Computed values

1. ZrGeF6 (Fm-3m): HSE06 calculated band gap 5.9 eV
2. LaNiAl3 (Pnma): r2SCAN modulus of rigidity (G) 55.7 GPa, modulus of elasticity 137 GPa, Poisson's ratio (μ) 0.23, ρ 4.94 g/cm³, hydrostatic bulk modulus 83.2 GPa, universal anisotropy 0.24
3. monoclinic Mn<sub>3</sub>OF<sub>5</sub> (C2/m): r2SCAN+U m<sub>e</sub>* at 22° from the ab-plane normal 2.7 m_0, m<sub>e</sub>* at 8° from [10−1] 6.9 m_0
4. tetragonal MnCr<sub>2</sub>B<sub>2</sub> (P4/mbm): r2SCAN B<sub>0</sub> 238 GPa
5. cubic NiTi<sub>2</sub> (Fd-3m): r2SCAN shortest Ti–Ni bond length 2.49 Å
6. CuNiGaF6 (P-31c): r2SCAN+U heat of formation -2.3 eV atom⁻¹
7. monoclinic SnCaI<sub>4</sub> (C2/m): r2SCAN+rVV10 m<sub>dh</sub>* 0.77 m_0, N<sub>V</sub> (300 K) 1.7e+19 cm⁻³, energy spacing of the two uppermost valence bands 1.07 eV
8. Y8AsTe3S3 (R-3m): r2SCAN+rVV10 lightness in the CIE L*a*b* color space 69, colour parameter a* 3, CIELAB b* 16, C* (CIELAB color) 16
9. Zr4TiN5 (I4/m): r2SCAN volume per atom 12 Å^3/atom
10. orthorhombic InTe<sub>3</sub> (Cmcm): HSE06 calculated band gap 0.0 eV
11. PtAlTe4 (C2/m): r2SCAN+rVV10 average Bader volume of Pt 20.8 Å³, average Bader volume of Al 7.6 Å³, average Bader volume of Te 32.1 Å³
12. alpha-PuSi<sub>2</sub>: r2SCAN density of states at the Fermi level with spin-orbit coupling 0.96 per eV per atom